DFT results

| crystal | space group | system | functional | calculated band gap [eV] |
|---|---|---|---|---|
| Pb3SnS2Se2 | No. 65 | - | HSE | 0.20 |
| KGdPo2 | No. 194 | - | HSE | 1.45 |
| AgCdSn | I4mm | - | HSE | 0.00 |
| Cd2AlIn3O8 | No. 166 | - | HSE | 2.74 |
| Cs2Rb2HFBr2 | P2/m | - | EV93 | 3.97 |
| ZnSbO2I | P21/m | - | r2SCAN0 | 3.98 |
| Be2SSe | I-42d | -0.8% uniaxial strain along [100] | RS-DDH | 3.89 |
| SrPtPb3 | No. 107 | under an applied pressure of 5 GPa | HSE | 0.00 |